Calculated properties

The reaction Zr* + F* + SiH4(g) → ZrH* + SiH3F(g) at a top Zr atom (originally bonded to already come out onto the surface, 6.4 Å from its site, and has 6 F) on fluorinated monoclinic ZrO2(-111), with 18.0 F per nm² (in a rebuilt form of the surface, 1.33 nm² cell) was studied in RPBE//r²SCAN+rVV10 (remark: not checked against measurements; includes a rearrangement of the surface; the surface has many rebuilt forms, and lower ones may exist; the surface is metastable, as it has a lower form), where its reaction energy of the ligand's uptake equals 2.53 eV.
Within HSE06 ΔSCF on r²SCAN+rVV10 geometries, an N atom (bonded to 2 C and Si, and to Al of the surface) of intact adsorbed trimethyl(pyrrolidino)silane on a-Al₂O₃ with OH coverage of 7.2 nm⁻² (surface coverage 0.90 nm⁻²) (remark: its lab check passed, but had no case like this; one small patch, and a learned potential made the glass; the surface is metastable, as it has a lower form; a bond of the surface opens) is found to have a core-level N 1s binding energy (from the vacuum level of the adsorbate-free surface, calibrated to one measured line) of 404.83 eV.
Within PBE0-D3(BJ), the gas-phase reaction SeH(NEt2) → Se + HNEt2 (remark: not checked against measurements; the products need a change of spin) is found to have an activation enthalpy at 298 K (one step) of 130.9 kJ/mol and an activation entropy at 298 K and 1 bar (one step) of 0 J/(mol K).
Within PBE0-D3(BJ)//ωB97X-D3(BJ), the gas-phase DEA channel AlH₃(CO) + e⁻ → AlH₃⁻ + CO (remark: not checked against measurements) is found to have a thermochemical threshold energy at 0 K of 0.03 eV.
gaseous Se(SiMe3)2 (name: bis(trimethylsilyl)selenium) was studied in B2GP-PLYP-D3(BJ)//ωB97X-D3(BJ) (remark: not checked against measurements; the ion is at best metastable), where its adiabatic electron affinity equals -0.72 eV and its anion vertical detachment energy equals 1.50 eV.
The reaction SiF4(g) → SiF3* + F* (dissociative adsorption) at two neighbouring rebonded atoms at a step's foot (bare Si and bare Si) on 2×1-reconstructed Si(001) with rebonded SB steps, otherwise H-terminated (surface cell area 4.73 nm²) was studied in transition-state theory on RPBE//r²SCAN+rVV10 (remark: r2SCAN+rVV10 missed its lab check on barriers), where its log10 of the rate of crossing the barrier in s⁻¹ (from the gas at 1 Torr, per free site, 400 °C) equals -1.6, its log10 of the rate of crossing the barrier in s⁻¹ (from the gas at 1 Torr, per free site, 600 °C) equals -0.6, its log10 of the rate of crossing the barrier in s⁻¹ (from the gas at 1 Torr, per free site, 800 °C) equals 0.0 and its log10 of the rate of crossing the barrier in s⁻¹ (from the gas at 1 Torr, per free site, 1000 °C) equals 0.5.
Al(C₂H₅)F* → AlF* + C₂H₅* on Al-terminated γ-TiAl(110) was studied in RPBE//rev-vdW-DF2 (remark: this method puts whole depositions too far uphill), where its reaction energy (each species adsorbed separately) equals 0.47 eV.
an isolated W adatom on Mo(100) was studied in DFT (PBEsol), where its distance to the nearest Mo atom (at its lowest site) equals 2.52 Å, its height above the clean surface's outermost atom (at its lowest site) equals 1.40 Å, its Bader charge (at its lowest site) equals -0.31 e and its magnitude of its Hirshfeld spin moment (at its lowest site) equals 0.00 μB.
An O atom (neighbours Ga at 1.78 Å (which has 4 O), Ga at 1.85 Å (4 O), In at 2.16 Å (6 O); 2.92 Å from the defect) at an O vacancy (charge +2; the missing O was bonded to 1 In and 2 Ga; nearest metals Ga at 2.6 Å, In at 2.7 Å, Ga at 2.8 Å, Zn at 3.3 Å and Ga at 3.3 Å) in amorphous multicomponent oxide with In, Ga and Zn cations in a mole ratio of 2:1:2 (broadening of 1 eV, energy axis shifted so the ZnO peak matches experiment) was studied in LAK with a full core hole on r²SCAN geometries (remark: such values missed their lab check; a learned potential made the glass), where its onset of the O K-edge absorption (where the cross-section reaches 0.25 Mb) equals 532.24 eV, its centroid of the O K-edge absorption (over 528 to 548 eV) equals 538.71 eV, its peak energy of the O K-edge absorption (1st of 2 peaks) equals 534.9 eV and its peak energy of the O K-edge absorption (2nd of 2 peaks) equals 537.8 eV.
[RuF₄(OH)(H₂O)]²⁻(aq) (octahedral coordination, spin doublet) was studied in ωB97M-V/SMD//B3LYP-D4 with no outer waters, where its lowest Wiberg bond order from Ru to F equals 0.34, its highest Wiberg bond order from Ru to F equals 0.40, its Wiberg bond order from Ru to hydroxide equals 0.59 and its Wiberg bond order from Ru to water equals 0.26.
Within LAK ΔSCF on r²SCAN geometries, an O atom (of a hydroxyl; neighbours Zn at 1.98 Å (which has 3 O), Zn at 2.06 Å (5 O), In at 2.27 Å (7 O); H at 0.972 Å; 0.97 Å from the defect) at interstitial H (charge -1; as a hydroxyl; nearest metals Zn at 2.4 Å, Zn at 2.5 Å, Zn at 2.5 Å, Zn at 2.5 Å and Zn at 2.6 Å) in amorphous In-Zn-O with In:Zn = 1:5 (remark: a learned potential made the glass; it may ionize in a larger cell; metals trap two of the electrons, and in HSE06 such forms are almost never as stable as charge +1; without the cell's charged background, about 0.2 eV higher per unit of positive charge) is found to have a core-level O 1s binding-energy shift (relative to its element's mean in the defect-free film) of 1.41 eV.
The reaction Mo(CO)6 → Mo(CO)5* + CO at a full inhibitor layer of HCOOH (bound by HCOOH + NH2* → CHO2* + NH3; 4.3 per nm²) on amorphous Si₃N₄ with surface densities of 4.3 NH₂ and 4.3 NH per nm² (1.16 nm² surface unit cell) was studied in ωB97M-V//r²SCAN+rVV10 (remark: not checked against measurements; its edge-sharing tetrahedra may be unusually reactive; one patch of a glass that a learned potential made; the separated products may be too high; the slab has a lower form), where its reaction energy (from the separated reactants to the separated products) equals 0.56 eV.
the surface reaction HF_ads + O_ads → OH_ads + F_ads on Co(0001) was studied in RPBE//rev-vdW-DF2 (remark: not checked against measurements), where its reaction energy (each species adsorbed separately) equals -0.29 eV.
Within r²SCAN-D4//ωB97X-D3(BJ), the gas-phase dissociative ionization e⁻ + SiHMe2Cl → SiHMe2 + Cl⁺ + 2 e⁻ (remark: not checked against measurements) is found to have a thermochemical threshold energy at 0 K of 17.86 eV.
The reaction P-O + NH3 → P-NH2 + H-O of one molecule with one P-O bond in BPSG (Si₂₈B₆P₄O₇₅ model, Si:B:P = 14:3:2) (at one 1.58 Å bond picked for a low transition state and for a low product, with the attacked P bonded to 4 O, and the leaving O to 1 P and 1 Si at an angle of 122° to the bond) was studied in r²SCAN on r²SCAN+rVV10 geometries (remark: barely checked against measurements; the glass is a bond-switching model; other bonds change too; probably about 0.2 eV too low, to judge by coupled cluster on molecules; includes the molecule's move from another atom, where it may react more easily), where its activation barrier (from the molecule's lowest state beside the bond) equals 1.95 eV.
Within r²SCAN on r²SCAN+rVV10 geometries, a (111) slab in vacuum with 5 cation layers cleaved from bulk cubic HfO₂ (space group P4̄3m) (2 O per face in a 44 Å² surface unit cell, each replaced with 2 F) (remark: not checked against measurements; the film left that phase as it relaxed, and what it became depends on the search) is found to have an excess energy per surface area (mean of both faces, relative to the crystal and free HF and H2O at 0 K) of -0.552 J/m², an energy relative to the bulk monoclinic (P21/c) phase and free HF and H2O at 0 K of 23.3 meV per cation and a magnitude of the difference between its faces' vacuum levels of 0.00 eV.